Computed values

## Se impurity occupying Si site 8 in the amorphous Ti0.50Si0.50 contact film on Si (sample 7, neighbouring atoms: 8 Ti and 1 Si)
a tunnelling model on r2SCAN (VASP, relaxed, force limit: 0.01) results
log10 of the specific contact resistivity in Ω·cm²: -9.19